r2SCAN+SOC run on SnAg2CaS4 in I222 finished: valence spin splitting = 0.00 meV, conduction spin splitting = 0.00 meV
DFT-r2SCAN run on Sc6Ru5 in Immm finished: states at the Fermi level = 0.60 per eV per atom